First-principles data

Calculations on MgO (Fm-3m) with SevenNet-l3i5 (machine-learned potential) yield an energy per atom referenced to the P63/mmc structure of -39.95 meV/atom. With GFN1-xTB (tight binding), we obtain for 3C-silicon carbide (F-43m, #216) an energy per atom referenced to the P63/mmc structure of -429.6 meV/atom. With LDA, we obtain for BN (Fm-3m) an energy per atom referenced to the P63/mmc structure of 1642 meV/atom. Calculations on MnSb (manganese antimonide) (P6_3/mmc, #194) (Pnma starting geometry) with r²SCAN (remark: doubtful: it includes the strain energy of another functional's geometry) yield an energy per atom referenced to the P63/mmc structure of -2.86 meV/atom.